| compound | case | theory | remark | result |
|---|---|---|---|---|
| amorphous oxide of In and Ga in the atomic ratio 2:1 | O atom (bonded to 3 In and 1 Ga at 2.00 to 2.20 Å), defect-free, melt-quenched sample 6 | r²SCAN with semicore states | such values missed their lab check; a learned potential made the glass | NQCC C_Q for ¹⁷O -1.75 MHz |
| amorphous oxide of Ga and Zn in the atomic ratio 2:1 | O atom (bonded to 3 Ga at 1.86 to 1.88 Å) (the 2nd highest in coupling of 3 such), defect-free, melt-quenched sample 8 | LAK on r²SCAN geometries | such values missed their lab check; a learned potential made the glass | NQCC C_Q for ¹⁷O 5.06 MHz |
| amorphous oxide of In and Ga in the atomic ratio 1:2 | O atom (neighbours Ga at 1.78 Å (which has 3 O), Ga at 1.88 Å (5 O), Ga at 2.01 Å (5 O); 2.45 Å from the defect) at an O vacancy holding one H (charge +1; as H on metal; the missing O was bonded to 2 Ga; nearest metals Ga at 1.8 Å, Ga at 2.0 Å, Ga at 2.7 Å, In at 3.3 Å and In at 3.6 Å) | r²SCAN | such values missed their lab check; a learned potential made the glass | NQCC C_Q for ¹⁷O 4.21 MHz; η$_Q$ 0.62 |
| amorphous oxide of In and Ga in the atomic ratio 1:5 | O atom (bonded to 3 Ga at 1.82 to 1.92 Å) (the lower in coupling of 2 such), defect-free, melt-quenched sample 8 | LAK on r²SCAN geometries | such values missed their lab check; a learned potential made the glass | NQCC C_Q for ¹⁷O 4.55 MHz |